harmonic transition-state theory on RPBE//rev-vdW-DF2 gives the reaction RuCp2* → Ru(Cp)* + (Cp)* on Ru(10-15) precovered with 8.9 CO per nm² (cell cross-section 1.69 nm^2) (remark: the saddle has no imaginary mode on a rigid slab; any barrier to entering the layer is left out; may be too fast, as any rise to the separated fragments isn't counted) a log10 of the reactive uptake coefficient at 300 °C, excluding site blocking by the layer of -40.7.
harmonic transition-state theory on RPBE//rev-vdW-DF2 predicts that the reaction CH3CH2I* → C2H5* + I* on Rh(111) precovered with 5.0 I per nm² (1.01 nm² cell) (remark: any barrier to entering the layer is left out) has a log10 of the reactive uptake coefficient at 300 °C, excluding site blocking by the layer of -17.4.